{"compound": "an N vacancy near the interface of amorphous Al2O3 on amorphous Si3N4", "system": "0.2 Å into the amorphous Si3N4 from interface 2, at a site bonded to 2 Al + 2 Si", "method": "HSE06", "remark": "one site in one model; shallow levels aren't counted; the defect moves or rebonds away from this site; includes a wider rearrangement of the stack", "equilibrium charge state for EF = E_VBM of a-Si₃N₄ [e]": 3, "stable charge state at the CBM of amorphous Si₃N₄ [e]": -1}
{"compound": "interstitial O near the interface of SiO2 on Si3N4", "system": "2.9 Å into the amorphous Si3N4 from interface 1, bonded to 2 Si at charge +1, bonded to 2 Si at charge -2", "method": "TASK", "remark": "one site in one model; shallow levels aren't counted; includes a wider rearrangement of the stack", "equilibrium charge state for EF = E_VBM of a-Si₃N₄ [e]": 0.00, "stable charge state at the CBM of amorphous Si₃N₄ [e]": -2}